Computed values

[HSE06] NaCuBe2O4 (space group No. 12): calculated bandgap = 2.38 eV